Computed values

Q: What does PET-OMAD-S (machine-learned potential) give for BaSrHfTiO₆ (space group #47) (-1% (100) biaxial strain)?
A: The strain energy Es is 3.094 meV atom⁻¹ and the mean biaxial stress (tension positive) is -3.875 GPa.

Q: What does PET-OMAD-S (machine-learned potential) give for Hf₂SnSiO₈ (space group #119) (-1.5% (110) biaxial strain)?
A: The strain energy Es is 5.021 meV atom⁻¹ and the mean biaxial stress (tension positive) is -4.541 GPa.

Q: What does PET-OMat-S (machine-learned potential) give for NbMnSi (space group #189) (under biaxial strain of +3% in the (0001) plane, other dimensions fixed)?
A: The strain energy Es is 28.28 meV atom⁻¹ and the mean biaxial stress (tension positive) is 10.05 GPa.

Q: What does SevenNet-l3i5 (machine-learned potential) give for NiAs-type CrTe (space group P63/mmc) (+2.4% biaxial strain in the (11-20) plane)?
A: The strain energy Es is 5.459 meV atom⁻¹ and the mean biaxial stress (tension positive) is 1.548 GPa.

Task: estimate the r2SCAN result for LaYSc2O6 (space group Cm) (+2.25% uniaxial strain along [100]).
Answer: strain energy Es 2.238 meV atom⁻¹ and σ (uniaxial, tension positive) 2.599 GPa

Task: estimate the Tersoff (force field) result for silica (space group #82) (-0.75% (110) biaxial strain).
Answer: strain energy Es 0.520 meV atom⁻¹ and mean biaxial stress (tension positive) -0.659 GPa

Q: What does MACE-MPA-0 (machine-learned potential) give for Hf₂Ta₃NbC₆ (space group #6) (-3% (001) biaxial strain)?
A: The strain energy Es is 45.78 meV atom⁻¹ and the mean biaxial stress (tension positive) is -22.05 GPa.

Q: What does PBEsol give for hcp copper (+2% (0001) biaxial strain) (remark: doubtful)?
A: The strain energy Es is 8.207 meV atom⁻¹.

Q: What does rigid-ion Morse (force field) give for SnSiO₄ (space group #65) (under biaxial strain of +3% in the (010) plane, other dimensions fixed)?
A: The strain energy Es is 37.43 meV atom⁻¹ and the mean biaxial stress (tension positive) is 18.38 GPa.

Task: estimate the PBEsol result for KLiTa2O6 (space group R3) (+1.5% biaxial strain in the (0001) plane, other dimensions held).
Answer: strain energy Es 2.419 meV atom⁻¹ and mean biaxial stress (tension positive) 2.864 GPa

Q: What does LDA give for CuPt-ordered GaAlAs₂ (-2.25% [0001] uniaxial strain, lateral dimensions fixed)?
A: The strain energy Es is 5.396 meV atom⁻¹ and the σ (uniaxial, tension positive) is -3.462 GPa.

Task: estimate the PET-MAD-S 1.6+D3(BJ) (machine-learned potential) result for WCrS₂Se₂ (space group #156) (-1% (0001) biaxial strain).
Answer: strain energy Es 2.895 meV atom⁻¹ and mean biaxial stress (tension positive) -2.530 GPa

Task: estimate the GFN1-xTB (tight binding) result for InGaP2 (space group R3m) (+2% biaxial strain in the (0001) plane).
Answer: strain energy Es 7.678 meV atom⁻¹ and mean biaxial stress (tension positive) 2.499 GPa

Q: What does PET-OMat-S (machine-learned potential) give for CrVO4-type PVO4 (space group Cmcm) (-1.5% biaxial strain in the (001) plane)?
A: The strain energy Es is 3.813 meV atom⁻¹ and the mean biaxial stress (tension positive) is -3.611 GPa.

Q: What does PET-OMat-S+D3(BJ) (machine-learned potential) give for InGaAl2P4 (space group R3m) (+0.75% uniaxial strain along [0001])?
A: The strain energy Es is 0.482 meV atom⁻¹ and the σ (uniaxial, tension positive) is 1.007 GPa.

Q: What does rigid-ion Morse (force field) give for Mg2SnGeO6 (space group Cm) (+0.8% biaxial strain in the (100) plane)?
A: The strain energy Es is 0.916 meV atom⁻¹ and the mean biaxial stress (tension positive) is 1.520 GPa.